Simulation summary

With rigid-ion Morse (force field), we obtain for the magnesium zinc oxide MgZn₂O₃ in Cmc2₁ (Cmc21 order with 44% unlike pairs) a volume per atom of 12 Å^3/atom.

Calculations on the tungsten molybdenum silicide W₂MoSi₆ in C2/m (-4.5% biaxial strain in the (001) plane) with PET-OMAD-S (machine-learned potential) yield a volume per atom of 13 Å^3/atom.